First-principles data

C3 Mg2 Mn1 N6 (P-3m1), temperature: 300, mass of: Mg, mass: 54.9 / Boltzmann equation in r²SCAN, with Mg's mass set to 54.9 (remark: without scattering by spins) / b-axis lattice thermal conductivity at 300 K (BTE, r2SCAN) with the atomic mass of one element changed: 10.98 W/(m·K) / κL along c at 300 K (r2SCAN BTE, mass of one atomic species changed): 9.84 W/(m·K)
GaCr(BO3)2 (R-3), temperature: 300, grain: 20, mass of: Ga, mass: 27.0 / Boltzmann equation in r²SCAN, with Ga's mass set to 27 (remark: without scattering by spins) / b-axis lattice thermal conductivity at 300 K (BTE, r2SCAN) with the atomic mass of one element changed: 34.32 W/(m·K) / κL along c at 300 K (r2SCAN BTE, mass of one atomic species changed): 30.04 W/(m·K) / orientationally averaged lattice thermal conductivity κ_lat with boundary scattering in 20 nm grains and the mass of one element changed (r²SCAN-BTE, T = 300 K): 10.97 W/(m·K)
lithium nickel tin oxide Li2NiSnO4 (P2/m), temperature: 300, grain: 20, mass of: Li, mass: 1.0 / Boltzmann equation in r²SCAN, with Li's mass set to 1 (remark: without scattering by spins) / b-axis lattice thermal conductivity at 300 K (BTE, r2SCAN) with the atomic mass of one element changed: 9.27 W/(m·K) / κL along c at 300 K (r2SCAN BTE, mass of one atomic species changed): 3.69 W/(m·K) / orientationally averaged lattice thermal conductivity κ_lat with boundary scattering in 20 nm grains and the mass of one element changed (r²SCAN-BTE, T = 300 K): 3.66 W/(m·K)
beryllium cobalt selenide Be3CoSe4 (P-43m), temperature: 300, mass of: Co, mass: 65.4 / Boltzmann equation in r²SCAN, with Co's mass set to 65.4 (remark: without scattering by spins) / b-axis lattice thermal conductivity at 300 K (BTE, r2SCAN) with the atomic mass of one element changed: 37.27 W/(m·K) / κL along c at 300 K (r2SCAN BTE, mass of one atomic species changed): 37.27 W/(m·K)
Cr4Ga intermetallic (R-3m), temperature: 300, mass of: Ga, mass: 27.0 / Boltzmann equation in r²SCAN, with Ga's mass set to 27 (remark: without scattering by spins) / b-axis lattice thermal conductivity at 300 K (BTE, r2SCAN) with the atomic mass of one element changed: 35.53 W/(m·K) / κL along c at 300 K (r2SCAN BTE, mass of one atomic species changed): 34.76 W/(m·K)
cerium tantalum niobium sulfide Ce2Ta3Nb3S12 (R32), temperature: 300, mass of: Nb, mass: 50.9 / Boltzmann equation in r²SCAN, with Nb's mass set to 50.9 (remark: without scattering by spins) / b-axis lattice thermal conductivity at 300 K (BTE, r2SCAN) with the atomic mass of one element changed: 14.02 W/(m·K) / κL along c at 300 K (r2SCAN BTE, mass of one atomic species changed): 3.61 W/(m·K)